| Formula | Symmetry | Functional | Remark | Result |
|---|---|---|---|---|
| monoclinic Pb3Ti2SnO9 | Cm | LAK | - | mh* (harmonic average over directions) 0.710 m_0 |
| hexagonal La2O3 | P-3m1 | hybrid DFT (HSE06) | doubtful | mh* (harmonic average over directions) 1.616 m_0 |
| triclinic SrCl4 | P-1 | PBEsol+D3(BJ) | - | mh* (harmonic average over directions) 2.372 m_0 |
| monoclinic LaInZnTe2Se | Pm | DFT (r2SCAN) | - | mh* (harmonic average over directions) 0.583 m_0; Hill-averaged shear modulus GH 12.93 GPa; aggregate Young's modulus Y (VRH) 31.64 GPa; formation energy referenced to the P21/m phases of LaInZnTe3 and LaInZnSe3 11.18 meV/atom; ν_VRH 0.223; longitudinal sound velocity vl (polycrystalline) 2.632 km s⁻¹ |